Simulation summary

DFT-r2SCAN predicts that Cs3AgTe2O8 in P-3m1, #164 has a volume per atom of 20.9 Å³/atom.